Calculated properties

Compound; System; Method; net unpaired spin inside the atomic Voronoi polyhedron [electrons]; PAW-sphere s spin population of the atom [electrons]; p contribution to the site's PAW-sphere spin magnetisation [electrons]
c-Si; C at a substitutional site paired with Zn at a substitutional site (C_Si–Zn_Si), charge -1, spin 1/2, about Cs symmetry, nucleus: Si with 4 Si at 2.35 to 2.36 Å, 3.88 Å from the atom with the most spin, mean of 2 alike; HSE06; 0.017; 0.001; 0.007